First-principles data

| Crystal | Space group | Functional | Result |
|---|---|---|---|
| Ag3BO3 | R32 | DFT-r2SCAN | density 6.79 g/cm³; energy above competing phases 58 meV/atom; cohesive energy 4.28 eV/atom; states at Fermi level 0.14 per eV per atom |
| Y2HfN2 | R-3m, rhombohedral | DFT-PBEsol | formation energy -1.47 eV/atom |
| InSn2BrCl4 | I4/mcm | DFT-r2SCAN | density 3.96 g/cm³; energy above competing phases 40 meV/atom; cohesive energy 2.96 eV/atom |
| GeNbTe6 | Pm, monoclinic | r2SCAN+rVV10 | density 6.77 g/cm³; energy above competing phases 119 meV/atom; cohesive energy 3.37 eV/atom; states at Fermi level 0.33 per eV per atom |